{"compound": "Li8 O3 Te1", "space_group": "Pm-3m, cubic", "method": "LDA", "remark": "doubtful: it includes the strain energy of another functional's geometry", "ΔE_mix vs. Fm-3m Li2O and Fm-3m Li2Te [meV per atom]": 301.2}